| Crystal | Space group | Case | Theory | Remark | Result |
|---|---|---|---|---|---|
| Al2Ti | P63/mmc | on the lattice of ScAl2 | hybrid DFT (HSE06) | doubtful: the average over energy may be far from the value at the Fermi level itself, and can even change the other way | mean density of states in a window of roughly ±0.4 eV centred on EF 0.335 states/eV per atom |
| Ca4AsTe2Cl | I4/mmm | - | DFT-PBEsol | - | me* 0.34 m_0 |